Calculated properties

| formula | system | method | restoring force F acting on the recoiling H atom at 2.31 fs [eV/Å] | restoring force F acting on the recoiling H atom at 5.51 fs [eV/Å] | restoring force F acting on the recoiling H atom at 10.48 fs [eV/Å] | restoring force F acting on the recoiling H atom at 17.6 fs [eV/Å] |
|---|---|---|---|---|---|---|
| GaAs(100)-(2×2), ending in As dimers with one H each | recoil ejection of H from the surface, 3.245 eV H recoil perpendicular to and away from the surface, outermost site, 1 H–As surface bond, cell area 1.28 nm², 0 K, one run | r2SCAN molecular dynamics | 2.87 | 1.53 | 0.56 | 0.18 |